DFT results

Compound	Symmetry	System	Functional	Remark	Result	measured
IrRh8	#139	neutral Ir-on-Rh antisite defect (IrRh) (next to 2 Ir and 10 Rh), periodic cell with 27 atoms	DFT-r2SCAN	-	average outward relaxation of the first-neighbor shell around the defect -0.006 Å; largest displacement of a host atom 0.010 Å	-
Zr3RuRh2(10-10)	#164	11.9 Å thick film	r2SCAN+rVV10+SOC	-	electron work function 3.78 eV	-
Ta4NbMoC3	#156	neutral Mo vacancy (VMo), 36-atom supercell, referenced to the pure elements	DFT-r2SCAN	-	E_f 3.78 eV	-
EuGa4(100)	#139	8.6 Å thick film	DFT-r2SCAN	-	electron work function 3.98 eV	-
Mg2Zn3S5	Imm2	neutral Zn vacancy (site 2 of 2), 30-atom cell	DFT-HSE06	-	theoretical largest gap near E_F 2.953 eV; theoretical ε(lowest unoccupied) − ε(highest occupied) 0.000 eV; net magnetic moment of the simulation cell (spin only) 2 μB; largest local spin magnetic moment μ_spin 0.293 μB	-
ScNi8P2	C2/m	(001) surface, 20.2 Å film	DFT-PBEsol	-	DOS near E_F (about ±0.2 eV) 0.705 states/eV per atom	-
Cu3P	#185	neutral Cu vacancy (VCu) (site 4 of 4), 24-atom supercell, P-rich conditions	MS1	doubtful: it includes the strain energy of another functional's geometry	E_f -0.24 eV	-
TaNbMo2	P4/mmm	(110) surface, 9.0 Å film	r2SCAN+SOC	-	electron work function 4.57 eV	-
BaFeSi3(100)	#107	6.4 Å thick film	DFT-HSE06	doubtful: it includes the strain energy of another functional's geometry	surface energy γ 0.05 J/m^2	-
BaH2O7Br2	#15	-	DFT-PBEsol	-	formation energy -0.92 eV per atom	formation enthalpy = -252.1 kcal/mol (298 K)
RhAg7	#225	-	DFT-r2SCAN	-	formation energy 0.08 eV per atom	-
Al4P3As	#38	neutral P vacancy (VP) (site 1 of 4), 32-atom supercell, referenced to the pure elements	DFT-r2SCAN	-	E_f 4.76 eV	-
CaV2O5	#59	-	PBEsol+DMFT	-	maximum dynamically screened moment of a d shell in the paramagnetic state 0.990 μB; largest unscreened (instantaneous) d-shell local moment 1.577 μB	-
ScHfPt6	P4/mmm	neutral Pt vacancy (next to 4 Hf and 8 Pt), 32-atom cell	DFT-r2SCAN	-	average outward relaxation of the first-neighbor shell around the defect -0.044 Å; largest displacement of a host atom 0.064 Å	-
CsBrClF	#186	-	DFT-HSE06	-	energy of mixing ΔE_mix (reference states: CsBrF2 and CsBrCl2, both in space group P63/mmc) 4.651 meV per atom	-
Ga2Al2AsSb3	#6	neutral Sb vacancy (VSb) (site 6 of 6), 32-atom supercell, referenced to the pure elements	MACE-MPA-0 (machine-learned potential)	-	E_f 2.36 eV	-
Rb2Li4Br5Cl	#5	-	MS1	-	direction-averaged hole mass m_h (harmonic mean) 1.151 mₑ	-
Ruddlesden-Popper Ba2ZrO4	#139	Zr-site W (WZr), site fraction 1/5	DFT-HSE06	doubtful: differences from other cells or methods may come from unequal k-meshes, smearings or other settings	largest local spin magnetic moment μ_spin 1.413 μB	-
Ni3C	R-3c	-	DFT-r2SCAN	-	DOS near E_F (about ±0.4 eV) 0.581 states/eV per atom	-
Zr2Ti3Ni2	#12	-	DFT-HSE06	-	DOS near E_F (about ±0.4 eV) 0.674 states/eV per atom	-
In4GaTe4Se	Imm2	-	mBEEF	-	DOS near E_F (about ±0.4 eV) 0.417 states/eV per atom	-
LaAuAsH	P3m1	(11-20) surface, 10.8 Å film	DFT-HSE06	-	theoretical band-gap energy 0.37 eV	-
K2MgCoH6	#147	neutral Li at an interstitial site (Li_i), periodic cell with 30 atoms	BLYP	-	DOS near E_F (about ±0.4 eV) 0.257 states/eV per atom	-
Sr2TiAlO6	#225	Sr-site Y (YSr), site fraction 1/8	v2-sregTM	-	DOS near E_F (about ±0.4 eV) 0.379 states/eV per atom	-